## lanthanum indium scandium oxide LaIn₂ScO₆ [P1, triclinic]
SevenNet-l3i5 (machine-learned potential) results
mean atomic volume: 14.4 Å³/atom

## Sc₄RuAg₃ intermetallic [P4/mmm, tetragonal], (110)-oriented surface, t_film = 6.9 Å
DFT-r2SCAN results
surface energy: 1.40 J m⁻²